Si0.5Ge0.5(100)-(2×1), with one H on each dimer atom, reaction Ge-H* + SiMe3(NMe2) → Ge-SiMe3* + HNMe2 (SiMe3(NMe2) = (dimethylamino)trimethylsilane), 1.22 nm² cell, gas at 10 Pa by transition-state theory on ωB97M-V//r2SCAN+rVV10 (remark: r2SCAN+rVV10 missed its lab check on sticking probabilities; one random arrangement of the alloy) → log₁₀ of the net reaction rate per surface site (s⁻¹) at 150 °C, side reactions ignored -10.1, log₁₀ of the net reaction rate per surface site (s⁻¹) at 250 °C, side reactions ignored -8.5, log₁₀ of the net reaction rate per surface site (s⁻¹) at 350 °C, side reactions ignored -7.4, log₁₀ of the net reaction rate per surface site (s⁻¹) at 450 °C, side reactions ignored -6.6
In in place of one Si atom in the top plane of the Si-terminated MnP-type RhSi(011) surface, axes b < a < c by r2SCAN+rVV10 on rescaled rev-vdW-DF2 geometries (remark: the same calculation in rev-vdW-DF2 missed its lab check on pure metals) → ΔE_sub (In from InH3(g) − 3/2 H2(g), Si to Si(s)) -1.57 eV, segregation energy relative to the equivalent site 4.2 Å below the surface (negative if this site is favored) -1.63 eV